Simulation summary

When Ta3AlC2 [P63/mmc] is calculated with HSE06 (remark: without LO-TO splitting), the highest optical phonon frequency at Γ is 724 1/cm.
When Ga3NPSb [#156] is calculated with HSEsol (remark: without LO-TO splitting), the highest optical phonon frequency at Γ is 600 1/cm.
We ran PET-OMAD-S (machine-learned potential) on BaPt2Zn2 [#139] (+2.25% [100]/[001] shear strain) (remark: without LO-TO splitting) and found that its highest optical phonon frequency at Γ is 178 1/cm.
When Cd2Zn3SSe4 [R3m] (-1.5% biaxial strain in the (11-20) plane) is calculated with HSE06 (remark: without LO-TO splitting), the highest optical phonon frequency at Γ is 323 1/cm.